First-principles data

compound & space group & theory & remark & longitudinal sound speed in the polycrystalline material [km/s] & transverse wave speed c$_T$ in a polycrystalline solid [km/s] & θ$_D$ from the mean sound velocity [K] & experiment \\
\hline
As$_2$K$_3$Na$_6$P & Immm, no. 71 & GGA-PBEsol & - & 4.099 & 2.378 & 272.1 & - \\
In2Al2PSb3 & Pmm2 & GGA-PBEsol & - & 4.289 & 2.342 & 252.4 & - \\
TaGeAs & P3212 & r²SCAN & - & 4.855 & 2.686 & 350.8 & - \\
AlCu$_4$Sc & F$\bar{4}$3m, no. 216 & PET-MAD-S 1.6 (machine-learned potential) & - & 5.423 & 3.004 & 417.0 & - \\
MoSi$_2$Ta$_3$ & Fmm2, no. 42 & GGA-PBEsol & - & 5.549 & 3.015 & 402.2 & - \\
HfZrMoAu & F-43m & PET-OMat-S (machine-learned potential) & - & 4.268 & 2.081 & 261.0 & - \\
Bi$_2$CsKO$_4$ & C2, no. 5 & GGA-PBEsol & - & 2.372 & 1.272 & 151.2 & - \\
K$_4$NbO$_{12}$Ta$_3$ & Im$\bar{3}$m, no. 229 & SevenNet-0 (machine-learned potential) & - & 7.224 & 4.193 & 586.8 & - \\
AsCa$_3$ClMgSe$_2$ & Immm, no. 71 & GGA-PBEsol & - & 5.021 & 2.945 & 336.9 & - \\
GaSc$_3$ & Pm$\bar{3}$m, no. 221 & SevenNet-0 (machine-learned potential) & - & 4.641 & 1.718 & 209.5 & - \\
InGaAlSb3 & Cm & r²SCAN & - & 4.183 & 2.388 & 251.3 & - \\
V2Mn3Al & Cmmm & GGA-PBEsol & doubtful & 7.336 & 4.120 & 601.4 & - \\
Ga$_3$PtY$_2$ & Cm, no. 8 & GGA-PBEsol & - & 4.517 & 2.505 & 309.4 & - \\
MoP$_3$ReTa & Cm, no. 8 & GGA-PBEsol & - & 6.263 & 3.546 & 482.6 & - \\
Au$_4$BiCa$_4$Sb$_3$ & P$\bar{4}$3m, no. 215 & GGA-PBEsol & - & 3.561 & 1.924 & 217.2 & - \\
Rh$_7$Ta & Fm$\bar{3}$m, no. 225 & PET-MAD-S 1.6 (machine-learned potential) & - & 5.671 & 3.183 & 436.7 & - \\
AlNi$_2$Si & Fm$\bar{3}$m, no. 225 & SevenNet-l3i5 (machine-learned potential) & - & 6.060 & 1.755 & 264.1 & - \\
AlHfIrRu & F$\bar{4}$3m, no. 216 & GGA-PBEsol & - & 5.356 & 2.987 & 400.6 & - \\
CCu$_6$Mg$_2$ & Fm$\bar{3}$m, no. 225 & PET-MAD-S 1.6 (machine-learned potential) & - & 4.723 & 1.841 & 269.5 & - \\
rock-salt SnTe & Fm-3m & r²SCAN & - & 3.666 & 2.203 & 227.9 & longitudinal speed of sound 3005 m/s, or 3.005 km/s, transverse speed of sound 1750 m/s (ultrasonic pulse echo), Debye temperature 175 K (cubic NaCl, calorimetric, 3-D Debye fit to heat capacity, 50 K to room temperature) \\
CsKZnSiTe4 & I222 & DFT-LDA & - & 2.804 & 1.525 & 159.5 & - \\
Pd$_7$Te & Fm$\bar{3}$m, no. 225 & PET-MAD-S 1.6 (machine-learned potential) & - & 4.134 & 1.610 & 217.1 & - \\
BaCdPt$_4$ & F$\bar{4}$3m, no. 216 & PET-OMat-S (machine-learned potential) & - & 3.451 & 1.607 & 198.1 & - \\
CHfNb & Fmmm, no. 69 & GGA-PBEsol & - & 5.801 & 3.292 & 458.4 & - \\